formula; space group; system; functional; remark; result; measured
Zr8Pd; I4/mmm; -; HISS; -; calculated band gap 0.0 eV; -
NbBSe; R-3m; +0.75% [1-100] uniaxial strain; rVV10; without LO-TO splitting; top optical phonon 628 cm-1; -
InAuSb2; Cmmm; -; PET-MAD-S 1.6 (machine-learned potential); -; bulk modulus 46 GPa; -
AlB3N4; Pm; -1.5% [001] uniaxial strain; rev-vdW-DF2; -; volume 8 Å³/atom; -
Mg4SnGeO8; F-43m; -; PBEsol; -; mean electron mass 0.29 m_e; -
ordered Sc0.5Al0.5N; P3m1; under biaxial strain of -1.6% in the (0001) plane; HSE06+BSE; -; refractive index at 589 nm with excitons 2.501; -
CsInSe2; C2/c; -; HSEsol; -; calculated band gap 2.8 eV; CsInSe2 (phase not stated): band gap 2.81 eV
CuIn2; P4/nmm; -; PBEsol; doubtful; density of states within about 0.2 eV of the Fermi level 0.368 states/eV per atom; -